First-principles data

crystal & symmetry & system & theory & remark & result \\
\hline
HfZrO4 & Pc & vacancy of Hf next to a vacancy of O, polar orthorhombic phase, Hf and Zr in alternate (001) planes, charge -2, on the O site with 2 Hf at 2.04 to 2.13 Å and 1 Zr at 2.17 Å, atom: O with 2 Zr at 2.04 to 2.15 Å and 1 Hf at 2.06 Å, 2.4 Å from the defect & HSE06 ΔSCF on r2SCAN geometries & such values missed their lab check & oxygen 1s core-electron binding energy minus its value at the same site in the defect-free lattice -1.12 eV; O 1s binding energy minus its site-averaged value in the defect-free lattice -0.88 eV \\
a-InGaZnO (In:Ga:Zn = 2:3:1) & - & O atom (neighbours Ga at 1.88 Å (which has 4 O), Zn at 2.12 Å (4 O), In at 2.19 Å (5 O), In at 2.25 Å (4 O); 3.18 Å from the defect) at an O vacancy (charge +1; the missing O was bonded to 2 In and 1 Ga; nearest metals In at 2.3 Å, In at 2.4 Å, Ga at 2.9 Å, In at 3.0 Å and Zn at 3.4 Å) & HSE06 on r2SCAN geometries & a learned potential made the glass; it may ionize in a larger cell; this form is never the stable one in HSE06 & atomic s spin population ρ$_{s}$ in the PAW sphere 0.012 electrons; p spin population ρ$_{p}$ inside the atom's PAW sphere 0.053 electrons \\
Hdmap adsorbed on Si-terminated NiSi2(111) & - & Hdmap: 1-dimethylamino-2-propanol & rev-vdW-DF2 & this method missed its lab check & adsorption energy E$_{ads}$ (negative = bound) -1.06 eV; formation energy relative to CH$_{4}$(g), H$_{2}$O(g), NH$_{3}$(g) and H$_{2}$(g) 3.45 eV \\
4-atom Mo cluster on CH$_{3}$-terminated Si(111), with one CH$_{3}$ per top-layer Si atom & - & lowest form found, unreacted with the surface & HSE06+D3(BJ)//r2SCAN+rVV10 & the same calculation in r2SCAN+rVV10 missed its lab check; rests on an intact structure that is metastable against reacting with the surface & E$_{b}$ = (E$_{slab}$ + n E$_{atom}$ − E$_{cluster}$/slab)/n 1.99 eV; fragmentation energy into adsorbed clusters of 2 and 2 atoms 2.08 eV \\